Simulation summary

Calculations on Nb$_{4}$RhPt$_{3}$ in P4/mmm, tetragonal with DFT-PBEsol yield a C$_{33}$ of 443.9 GPa, a C$_{44}$ of 155.4 GPa, an isotropic Poisson ratio (VRH) of 0.297, a polycrystalline P-wave velocity of 5.422 km/s, a polycrystalline shear wave velocity of 2.914 km/s and an elastic Debye temperature θ$_{D}$ of 386.7 K.
With BEEF-vdW, we obtain for Ga$_{\mathrm{Zn}}$ in TiFe$_{4}$Zn in F-43m, cubic (site fraction 1/4) (remark: doubtful: it includes the strain energy of another functional's geometry) an energy of substitution of -0.53 eV.
Calculations on the (11-20) surface of InAlSbAs in P3m1, trigonal (13.0 Å thick film) with HISS yield a theoretical minimum direct band gap of 1.648 eV.
With DFT-PBEsol, we obtain for Dy$_{2}$CuGa in P4/mmm, tetragonal (remark: not the ground state) a theoretical bandgap energy of 0.00 eV.
With DFT-HSE06, we obtain for neutral H$_{\mathrm{i}}$ in BaYZn$_{2}$Ge$_{2}$ in P6$_{3}$/mmc, hexagonal (supercell of 36 atoms) a density of states N(E) averaged over approximately E$_{F}$ ± 0.4 eV of 0.396 states/eV per atom.
Calculations on the (101) surface of Ta4GeSi in P4/mcc (7.9 Å film) with DFT-r2SCAN yield a density of states N(E) averaged over approximately E$_{F}$ ± 0.2 eV of 0.729 states/eV per atom.
Calculations on neutral Mg$_{\mathrm{i}}$ in Mg$_{2}$Cd$_{2}$Zn$_{3}$S$_{7}$ in P1, triclinic (28-site supercell, all Δμ = 0 relative to the elemental phases) with MACE-MPA-0 (machine-learned potential) yield a defect formation enthalpy ΔH$_{f}$ of 1.42 eV.
With HISS, we obtain for the (0 1 0) surface of YNiZn$_{3}$ in P2$_{1}$/m, monoclinic (8.0 Å thick film) a theoretical bandgap energy of 0.00 eV.
Calculations on Sb$_{\mathrm{Cu}}$ in delafossite cuprous aluminate in R-3m, rhombohedral (site fraction 1/13) with DFT-HSE06 yield a lattice constant a of 2.856 angstrom, a lattice parameter c of 17.19 angstrom, an average distance from the dopant site to its 2 nearest neighbors of 2.125 angstrom and an atomic volume change ΔΩ/Ω$_{0}$ of 1.643 %.
With r2SCAN+SOC, we obtain for Ta$_{9}$Re$_{2}$Si$_{16}$ in P1, triclinic (well-separated dopants) (remark: doubtful: it includes the strain energy of another functional's geometry) a pair association energy (negative favors association) of -0.251 eV.
Calculations on Pd$_{\mathrm{Ag}}$ (next to 5 Ag and 7 Pt) in Pt$_{7}$Ag$_{5}$ in P2/m, monoclinic (site fraction 1/10) with DFT-PBEsol yield a density of states N(E) averaged over approximately E$_{F}$ ± 0.4 eV of 0.896 states/eV per atom.
Calculations on Se$_{\mathrm{P}}$ in LaYP$_{2}$ in R-3m, rhombohedral (25% Se-doped) with HSE12s yield a density of states N(E) averaged over approximately E$_{F}$ ± 0.4 eV of 0.210 states/eV per atom.